First-principles data

* LiBC [P63/mmc]: r2SCAN with the gap of HSE06, with independent particles film's extinction coefficient k at 193 nm 0.82, film's refractive index n at 193 nm 1.72
* NaIr2GaAs [P4/nmm]: r2SCAN, with independent particles film's extinction coefficient k at 193 nm 1.39, film's refractive index n at 193 nm 1.59, thickness for an optical density of 3 at 193 nm 78 nm
* rock-salt tin selenide [No. 225]: r2SCAN+rVV10, with independent particles film's extinction coefficient k at 193 nm 1.47, film's refractive index n at 193 nm 0.96
* In₄RhNiTm₃ [No. 174]: r2SCAN+rVV10, with independent particles film's extinction coefficient k at 193 nm 2.03, film's refractive index n at 193 nm 1.18
* AlGa₃P₄ [No. 215]: r2SCAN+rVV10 with the gap of HSE06, with independent particles film's extinction coefficient k at 193 nm 3.01, film's refractive index n at 193 nm 2.12
* ZnGeBiAs [No. 160]: r2SCAN+rVV10, with independent particles film's extinction coefficient k at 193 nm 2.18, film's refractive index n at 193 nm 1.03
* Cr₂Cu₅O₁₀ [No. 2]: r2SCAN+U with the gap of HSE06, with independent particles film's extinction coefficient k at 193 nm 1.07, film's refractive index n at 193 nm 2.07
* Sn₂HgMgAs₄ [No. 82]: r2SCAN with the gap of HSE06, with independent particles film's extinction coefficient k at 193 nm 2.17, film's refractive index n at 193 nm 1.43, thickness for an optical density of 3 at 193 nm 50 nm
* lithium trisilicate [No. 57]: r2SCAN with the gap of HSE06, with independent particles film's extinction coefficient k at 193 nm 0.00, film's refractive index n at 193 nm 1.63
* In₂AuLa₅ [No. 55]: r2SCAN, with independent particles film's extinction coefficient k at 193 nm 1.94, film's refractive index n at 193 nm 1.00, thickness for an optical density of 3 at 193 nm 58 nm
* MoSi₂O₆ [No. 15]: r2SCAN+U with the gap of HSE06, with independent particles film's extinction coefficient k at 193 nm 0.42, film's refractive index n at 193 nm 1.93
* Ga₂Ir₂Na [No. 129]: r2SCAN, with independent particles film's extinction coefficient k at 193 nm 1.29, film's refractive index n at 193 nm 1.17, thickness for an optical density of 3 at 193 nm 86 nm
* In₃Te₂ [No. 166]: r2SCAN, with independent particles film's extinction coefficient k at 193 nm 1.96, film's refractive index n at 193 nm 1.08
* CaPtP [P63/mmc]: r2SCAN+rVV10, with independent particles film's extinction coefficient k at 193 nm 1.51, film's refractive index n at 193 nm 1.81
* Zn₄Ni₁₅Sb [No. 123]: r2SCAN, with independent particles film's extinction coefficient k at 193 nm 1.83, film's refractive index n at 193 nm 1.38
* CsCl-type ruthenium monosilicide: r2SCAN, with independent particles film's extinction coefficient k at 193 nm 1.30, film's refractive index n at 193 nm 2.67, thickness for an optical density of 3 at 193 nm 79 nm